Calculated properties

Task: estimate the r2SCAN+rVV10 result for an O atom (in C5HF6O2; bonded to C, and to Si of the surface) of reacted hexafluoroacetylacetone (enol) (split into C5HF6O2 (on Si) and H (on O)) on surface of dried amorphous SiO2, with exposed Si atoms under strain and 1.4 free OH per square nanometre (coverage 0.69 per nm²) (remark: one small patch, and a learned potential made the glass; the surface is metastable, as it has a lower form; other products may be lower).
Answer: bond length O-C 1.33 Å, bond length O-Si (to the surface) 1.65 Å and height above the adsorbate-free surface's top heavy atom 0.0 Å